DFT results

1. Ir2 O6 Sr1 (P3̄1m): r²SCAN pressure coefficient of the band gap dE_g/dP -11.3 meV/GPa, computed dE_g/d ln V 1.06 eV, computed dE_g^dir/d ln V 0.87 eV, fractional change in magnetic moment per fractional change in volume 0.27, B 94.0 GPa
2. Au3 La2 Zn6 (P6̄2m): r²SCAN ε2^inter(0.5 eV) 115, ε2^inter(0.75 eV) 77, ε2^inter(1 eV) 58, ε2^inter(1.25 eV) 38, ε2^inter(1.5 eV) 28, ε2^inter(2 eV) 17